r2SCAN on HSE06 geometries run on alpha-quartz SiO2 (P3221), Sn on Si's site next to interstitial O, charge +2, spin 1, about C1 symmetry, nucleus: O with 2 Si at 1.57 to 1.65 Å, 3.43 Å from the atom with the most spin finished: quadrupole coupling eQVzz/h of ¹⁷O = -4.76 MHz, net spin on the atom (in its Voronoi cell) = 0.020 electrons
r2SCAN on HSE06 geometries run on monoclinic hafnium oxide, substitutional nickel on the hafnium site (Ni_Hf), charge -2, spin 1, about C1 symmetry, nucleus: O with 3 Hf at 2.10 to 2.18 Å and 1 Ni at 2.29 Å, 2.29 Å from the atom with the most spin finished: quadrupole coupling eQVzz/h of ¹⁷O = -0.73 MHz, net spin on the atom (in its Voronoi cell) = 0.026 electrons
HSE06 run on zincite (zinc oxide), substitutional gold on the zinc site (Au_Zn), charge 0, spin 1/2, about Cs symmetry, nucleus: O with 4 Zn at 1.98 Å, 3.23 Å from the atom with the most spin finished: quadrupole coupling eQVzz/h of ¹⁷O = -0.45 MHz, field-gradient asymmetry η = 0.77, net spin on the atom (in its Voronoi cell) = 0.009 electrons, net s spin on the atom (in its PAW sphere) = 0.001 electrons, net p spin on the atom (in its PAW sphere) = 0.006 electrons
HSE06 run on α-Al2O3 (R-3c), In on Al's site, charge -1, spin 1/2, about C3 symmetry, nucleus: O with 4 Al at 1.80 to 2.03 Å, 4.23 Å from the atom with the most spin, mean of 3 alike (remark: this charge is never the stable one; the sign means little, as η is near 1) finished: quadrupole coupling eQVzz/h of ¹⁷O = -2.27 MHz, field-gradient asymmetry η = 0.90
r2SCAN on HSE06 geometries run on monoclinic zirconia (P2_1/c), hydrogen-fluorine pair (H_i–F_i), charge -1, spin 1/2, about C1 symmetry, nucleus: O with 4 Zr at 2.15 to 2.28 Å, 2.17 Å from the atom with the most spin (remark: this charge is never the stable one) finished: quadrupole coupling eQVzz/h of ¹⁷O = 0.35 MHz, net spin on the atom (in its Voronoi cell) = 0.063 electrons
r2SCAN on HSE06 geometries run on β-gallium oxide (C2/m), vacancy-titanium pair (V_Ga–Ti_Ga), charge 0, spin 1, on the Ga site with 4 O at a mean 1.84 Å and the Ga site with 4 O at a mean 1.84 Å, about C2h symmetry, nucleus: O with 4 Ga at 1.88 to 2.10 Å, 2.74 Å from the atom with the most spin, mean of 4 alike finished: quadrupole coupling eQVzz/h of ¹⁷O = -2.16 MHz, net spin on the atom (in its Voronoi cell) = 0.031 electrons
r2SCAN on HSE06 geometries run on IGZO (InGaZnO4) (P2/m), zinc-tin pair (Zn_Ga–Sn_In), Ga and Zn ordered in rows, charge +1, spin 1/2, on the In site with 6 O at a mean 2.19 Å, about Cs symmetry, nucleus: O with 1 Ga at 1.94 Å and 2 Zn at 2.06 to 2.07 Å, with the most spin finished: quadrupole coupling eQVzz/h of ¹⁷O = -8.02 MHz, net spin on the atom (in its Voronoi cell) = 0.588 electrons
PBEsol on HSE06 geometries run on zircon-type hafnium silicate, hydrogen interstitial (H_i), charge 0, spin 1/2, about C2 symmetry, nucleus: O with 1 Si at 1.63 Å and 2 Hf at 2.12 to 2.26 Å, 2.49 Å from the atom with the most spin, mean of 2 alike (remark: this charge is never the stable one; the sign means little, as η is near 1) finished: quadrupole coupling eQVzz/h of ¹⁷O = -2.61 MHz